Calculated properties

Formula; Case; Theory; Remark; Energy relative to the polar orthorhombic Pca2_1 film [meV per formula unit]
antipolar orthorhombic (Pbca) ZrO2; clamped to the polar phase's (111) plane at +3% biaxial strain, in its own lowest orientation; DFT-r2SCAN; not checked against measurements; 13.7
Al-substituted Pbca Hf₀.₅Zr₀.₅O₂ (antipolar orthorhombic), Al/(all cations) = 6.25%, compensating O vacancy site fraction = 1.56%; polar-phase (001) in-plane lattice, ε_∥ = -2%, this phase in its lowest-energy epitaxial orientation, single quasirandom Hf₁₅Zr₁₅Al₂O₆₃ supercell; r2SCAN+rVV10; not checked against measurements; -25.9
Ba-doped monoclinic HfO₂ (P21/c) with Ba on 3.12% of cation sites and charge-compensating vacancies on 1.56% of O sites; polar-phase (001) in-plane lattice, ε_∥ = +1%, this phase in its lowest-energy epitaxial orientation, single quasirandom Hf₃₁BaO₆₃ supercell; r2SCAN+rVV10; not checked against measurements; -27.7
non-polar orthorhombic (Pbcn) HfO2 with Ce on 6.25% of the cation sites; clamped to the polar phase's (001) plane at 0% biaxial strain, in its own lowest orientation, one quasi-random Hf30Ce2O64 cell; DFT-r2SCAN; not checked against measurements; 39.9
Mg-substituted polar orthorhombic HfO₂ with Mg on 3.12% of cation sites and 1.56% of the O sites vacant to compensate it; polar-phase (111) in-plane lattice, ε_∥ = -1%, this phase in its lowest-energy epitaxial orientation, single quasirandom Hf₃₁MgO₆₃ supercell; r2SCAN+rVV10; not checked against measurements; 0.0
tetragonal (P42/nmc) ZrO2 with Gd on 6.25% of the cation sites and compensating vacancies on 1.56% of the O sites; clamped to the polar phase's (001) plane at 0% biaxial strain, in its own lowest orientation, one quasi-random Zr30Gd2O63 cell; r2SCAN+rVV10; this method missed its lab check; 6.6
Ti-doped m-Hf₀.₅Zr₀.₅O₂ (P21/c), 6.25 cat% Ti; polar-phase (001) in-plane lattice, ε_∥ = -1%, this phase in its lowest-energy epitaxial orientation, single quasirandom Hf₁₅Zr₁₅Ti₂O₆₄ supercell; DFT-r2SCAN; not checked against measurements; -49.5
antipolar orthorhombic (Pbca) Hf0.5Zr0.5O2; clamped to the polar phase's (001) plane at 0% biaxial strain, in its own lowest orientation, one quasi-random Hf16Zr16O64 cell; DFT-r2SCAN; not checked against measurements; -11.7